Calculations on the reaction AcOH → C2H3O2* + H* (AcOH = acetic acid) on AlN(0001) with a mixed 3:1 NH₂:NH₃ termination, one group on every top Al atom (1.00 nm² surface unit cell) with ωB97M-V//r2SCAN+rVV10 (remark: r2SCAN+rVV10 missed its lab check on barriers; the polar slab has an unscreened field) yield an energy barrier with respect to the adsorbed state of 0.05 eV and an ETS − E(separated reactants) of -0.52 eV.